Calculated properties

Task: estimate the DFT (r2SCAN) result for ordered Ta0.25Nb0.75Cr2 (space group P3m1, no. 156).
Answer: atomic volume 13.8 Å³/atom